At the r²SCAN+U level, MnBiLi4O6 (C2, monoclinic) shows a mean electron mass of 0.88 electron masses.
At the DFT-r2SCAN level, tin-119 Mössbauer spectra of Sn3AuAg (C2/c, monoclinic) shows a mean isomer shift against CaSnO3 or SnO2 of 2.47 mm/s.
According to DFT-r2SCAN, Hf3PdZn2 (P4mm) has a permittivity at 633 nm (ε1) of 5.1 and a permittivity at 633 nm (ε2) of 24.
According to r²SCAN+U, PdFeF6 (R-3, rhombohedral) has a net moment of 0.50 μB per atom.
According to DFT-r2SCAN, Ni5LaSi2 (Immm, orthorhombic) has an energy of formation of -0.53 eV per atom.
At the DFT-r2SCAN level, Nb2Te4O13 (P-1, triclinic) shows an electron mass (at 18° from a) of 1.5 m_e and an electron mass (at 11° from [111]) of 3.0 m_e.
At the DFT-r2SCAN level, Fe4MoV15 (P4/mmm, tetragonal) shows a resistivity times mean free path along worst axis of 12.9 ×10⁻¹⁶ Ω m² and a spin polarisation of current of -32 %.
According to DFT-r2SCAN, barium hexatitanate (BaTi6O13) (P-1, triclinic) has an energy above hull of 1 meV/atom, a cohesive energy of 6.72 eV/atom and a density of 4.56 g/cm³.
According to DFT-r2SCAN, NiFe5Ta6 (Immm, orthorhombic) has a plasma frequency of 4.36 eV, a rms Fermi velocity of 4.05 ×10⁵ m/s, a resistivity times mean free path of 11.2 ×10⁻¹⁶ Ω m², a lowest plasma frequency of 4.13 eV, a highest plasma frequency of 4.65 eV and a resistivity times mean free path along best axis of 9.69 ×10⁻¹⁶ Ω m².
At the DFT-r2SCAN level, AlNb2B6 (P6/mmm, hexagonal) shows an interband ε2 (0.5 eV) of 25, an interband ε2 (0.75 eV) of 19, an interband ε2 (1 eV) of 24, an interband ε2 (1.25 eV) of 23, an interband ε2 (1.5 eV) of 25 and an interband ε2 (2 eV) of 23.
According to DFT-r2SCAN, ZnPt5Mn2 (Pbam, orthorhombic) has a field gradient Vzz (Mn) of -1.08 ×10²¹ V/m², a field gradient's asymmetry (Mn) of 0.47, a quadrupole coupling size (Mn) of 8.61 MHz, a highest NQR line (Mn) of 2.48 MHz, a field gradient Vzz (Zn) of 2.39 ×10²¹ V/m² and a field gradient's asymmetry (Zn) of 0.75.
At the DFT-r2SCAN level, La2Rh3Sn5 (Ibam) shows a resistivity times mean free path along worst axis of 44.8 ×10⁻¹⁶ Ω m².